First-principles data

Crystal, Space group, System, Theory, Result
SnIn15MgK15O32, No. 8, -, HSE06, calculated E_gap with SO coupling 3.07 eV
TcRu11O47Br, No. 1, -, HSE06, calculated E_gap with SO coupling 2.78 eV
InCd2Mg6Se9, No. 1, -, HSEsol, calculated E_gap with SO coupling 1.07 eV
GeSi7C8, No. 156, -, HSE06, calculated E_gap with SO coupling 3.17 eV
AgLu7Ge4O20, No. 2, -, HSE06, calculated E_gap with SO coupling 1.89 eV
Mg23OsMo8O48, P1, -, HSE06, calculated E_gap with SO coupling 1.31 eV; density ρ 4.54 g cm⁻³; energy relative to competing phases 86 meV/atom
Li12Mg3Hf2Zr7N18, C2/m, -, HSE06, calculated E_gap with SO coupling 2.49 eV
Al5Mg3BiTe9, No. 1, "gap: HSE06, wavelength: 589, thickness: 500", HSE06 (with r2SCAN's spin-orbit coupling added), calculated E_gap with SO coupling 1.96 eV; calculated difference between the minimum direct and fundamental band gaps including spin–orbit coupling 0.02 eV
In2CaSe4, No. 166, -, HSE06+D3, calculated E_gap with SO coupling 0.77 eV; energy relative to competing phases 40 meV/atom
BiGa24In8P31, No. 160, -, HSEsol, calculated E_gap with SO coupling 1.62 eV; density ρ 4.56 g cm⁻³; energy relative to competing phases 38 meV/atom
ReW7AuMg23O48, No. 1, -, r2SCANh, calculated E_gap with SO coupling 1.90 eV; density ρ 6.08 g cm⁻³; energy relative to competing phases 91 meV/atom
InCo8La7Li16H64, No. 164, -, HSE06, calculated E_gap with SO coupling 2.20 eV
KRu11O47I, No. 1, -, HSE06, calculated E_gap with SO coupling 1.17 eV
TlBa6Lu2Ta3O18, C2/m, -, HSE06, calculated E_gap with SO coupling 4.27 eV
RuZn6Mg47N36, No. 174, -, HSE06, calculated E_gap with SO coupling 1.45 eV
Y2Bi12ScIrO24, R-3, -, HSE06, calculated E_gap with SO coupling 2.44 eV